Calculations on La3Rh6Bi5 in Pmmn with r²SCAN yield an avg. Bader charge (La) of 1.52 e, an avg. Bader charge (Rh) of -0.68 e and an avg. Bader charge (Bi) of -0.10 e. Calculations on C12H22O4 in P-1, no. 2 with r2SCAN+rVV10 yield an avg. Bader charge (C) of 0.33 e, an avg. Bader charge (H) of 0.02 e and an avg. Bader charge (O) of -1.12 e. Calculations on Mg8Pd2Ag in Cm, no. 8 with r²SCAN yield an avg. Bader charge (Mg) of 1.42 e, an avg. Bader charge (Pd) of -4.01 e and an avg. Bader charge (Ag) of -3.31 e. Calculations on Ta7Mo5 in Cmmm with r²SCAN yield an avg. Bader charge (Ta) of 0.26 e and an avg. Bader charge (Mo) of -0.37 e. With r²SCAN, we obtain for Ni3Rh2Se8 in C2/m, no. 12 an avg. Bader charge (Ni) of 0.53 e, an avg. Bader charge (Rh) of 0.30 e and an avg. Bader charge (Se) of -0.27 e. With r²SCAN, we obtain for Sr5Pt2Ag in I4/mcm, no. 140 an avg. Bader charge (Sr) of 1.19 e, an avg. Bader charge (Pt) of -1.95 e and an avg. Bader charge (Ag) of -2.01 e. With r²SCAN, we obtain for Ti4W2In3C3 in C2/c an avg. Bader charge (Ti) of 1.47 e, an avg. Bader charge (W) of 0.76 e, an avg. Bader charge (In) of -0.56 e and an avg. Bader charge (C) of -1.90 e. Calculations on MnCuZn2 in Fm-3m, no. 225 with r²SCAN yield an avg. Bader charge (Mn) of 0.51 e, an avg. Bader charge (Cu) of -0.28 e and an avg. Bader charge (Zn) of -0.12 e. Calculations on CaPt2ZnAl in I-4m2, no. 119 with r²SCAN yield an avg. Bader charge (Ca) of 1.46 e, an avg. Bader charge (Pt) of -1.88 e, an avg. Bader charge (Zn) of 0.38 e and an avg. Bader charge (Al) of 1.92 e. With r²SCAN, we obtain for Ca2Zn3Ge in Fmmm, no. 69 an avg. Bader charge (Ca) of 1.37 e, an avg. Bader charge (Zn) of -0.50 e and an avg. Bader charge (Ge) of -1.23 e. With r2SCAN+rVV10, we obtain for Ba2YGeSe5 in Cmc21, no. 36 an avg. Bader charge (Ba) of 1.46 e, an avg. Bader charge (Y) of 1.96 e, an avg. Bader charge (Ge) of 0.78 e and an avg. Bader charge (Se) of -1.13 e. Calculations on Na3V(AsO4)(CO3) in P21/m, no. 11 with r2SCAN+U yield an avg. Bader charge (Na) of 0.89 e, an avg. Bader charge (V) of 1.55 e, an avg. Bader charge (C) of 2.33 e, an avg. Bader charge (As) of 2.79 e and an avg. Bader charge (O) of -1.33 e. With r2SCAN+U+rVV10, we obtain for MnH2Cl4 in C2/m, no. 12 an avg. Bader charge (Mn) of 1.46 e, an avg. Bader charge (H) of 0.39 e and an avg. Bader charge (Cl) of -0.56 e. With r²SCAN, we obtain for NaAc2TaO6 in P21/c, no. 14 an avg. Bader charge (Na) of 0.87 e, an avg. Bader charge (Ac) of 2.29 e, an avg. Bader charge (Ta) of 2.96 e and an avg. Bader charge (O) of -1.40 e. With r2SCAN+rVV10, we obtain for FrAgCu2Se2 in C2/m an avg. Bader charge (Fr) of 0.82 e, an avg. Bader charge (Ag) of 0.15 e, an avg. Bader charge (Cu) of 0.25 e and an avg. Bader charge (Se) of -0.73 e. Calculations on BaIr2Sb2 in P21/m, no. 11 with r²SCAN yield an avg. Bader charge (Ba) of 1.28 e, an avg. Bader charge (Ir) of -0.99 e and an avg. Bader charge (Sb) of 0.34 e. With r2SCAN+U+rVV10, we obtain for MoBrCl3 in P-1, no. 2 an avg. Bader charge (Mo) of 1.89 e, an avg. Bader charge (Br) of -0.40 e and an avg. Bader charge (Cl) of -0.50 e. With r2SCAN+rVV10, we obtain for C7H10F6O3 in P21, no. 4 an avg. Bader charge (C) of 0.76 e, an avg. Bader charge (H) of 0.23 e, an avg. Bader charge (O) of -1.19 e and an avg. Bader charge (F) of -0.68 e. Calculations on YFeBC in P4/nmm, no. 129 with r²SCAN yield an avg. Bader charge (Y) of 1.87 e, an avg. Bader charge (Fe) of 0.17 e, an avg. Bader charge (B) of 0.25 e and an avg. Bader charge (C) of -2.28 e. With r2SCAN+rVV10, we obtain for Rb2BeMnS4 in Fddd, no. 70 an avg. Bader charge (Rb) of 0.84 e, an avg. Bader charge (Be) of 1.67 e, an avg. Bader charge (Mn) of 1.22 e and an avg. Bader charge (S) of -1.14 e. Calculations on LaAuO2 in R-3m, no. 166 with r²SCAN yield an avg. Bader charge (La) of 2.16 e, an avg. Bader charge (Au) of 0.30 e and an avg. Bader charge (O) of -1.23 e. With r²SCAN, we obtain for MgMnRuGa in F-43m, no. 216 an avg. Bader charge (Mg) of 1.57 e, an avg. Bader charge (Mn) of 0.18 e, an avg. Bader charge (Ru) of -1.57 e and an avg. Bader charge (Ga) of -0.18 e. With r²SCAN, we obtain for Co5Si2B in I4/mcm an avg. Bader charge (Co) of -0.09 e, an avg. Bader charge (Si) of 0.36 e and an avg. Bader charge (B) of -0.29 e. With r²SCAN, we obtain for Y2HfN3 in P-3m1, no. 164 an avg. Bader charge (Y) of 1.86 e, an avg. Bader charge (Hf) of 2.22 e and an avg. Bader charge (N) of -1.98 e.